Task: estimate the r2SCAN+rVV10 result for the reaction Ga(C2H5)3(g) → Ga(C2H5)2* + C2H5* (dissociative adsorption) at two atoms of one trimer (bare As and bare As) on clean (2×2)-reconstructed GaAs(111)B surface (1.66 nm² supercell).
Answer: zero-point energy correction to the activation energy from the adsorbed state 0.00 eV, difference in zero-point energy between the transition state and the separated reactants 0.00 eV and ΔZPE_ads before reaction 0.01 eV

Q: What does r2SCAN+rVV10 give for the etch step (*O)2SiF2 + HF(g) + HF(g) → (*O)SiF3 + *OH + HF(g) (HF breaking the Si-O back bond, with a second HF as the proton's relay; once the site has reacted with 1 HF) on amorphous SiO2 surface with 4.1 fluorine atoms per square nanometer (Si site with initial bond lengths Si-F 1.56, 1.57 Å and Si-O 1.60, 1.60 Å, breaking the 1.60 Å bond, 1.45 nm² cell) (remark: one patch of a glass that a learned potential made; one site of one small amorphous model; the surface is metastable, as it has a lower form)?
A: The ZPE correction to the activation energy from the adsorbed state is -0.09 eV, the zero-point correction to the barrier measured from the separated reactants is 0.08 eV, the ZPVE correction to ΔE_coads of the two molecules in the pre-reaction state is 0.17 eV and the ZPE correction to the reaction energy (separated reactants → separated products) is 0.10 eV.

Task: estimate the r2SCAN+rVV10 result for the reaction Si-H* + PO(OMe)3 → Si-PO(OMe)2* + MeOH (ligand exchange on a hydrogen-ended surface) on Si(100)-2×1 fully terminated by H–Si–Si–H dimers (cell area 1.18 nm²).
Answer: zero-point energy correction to the activation barrier from the adsorbed state -0.02 eV, zero-point vibrational energy (ZPVE) correction to the transition state energy with respect to the isolated reactants -0.01 eV, ZPE correction to E_ads (before reaction) 0.01 eV and ZPE correction to the reaction energy from separated reactants to separated products 0.01 eV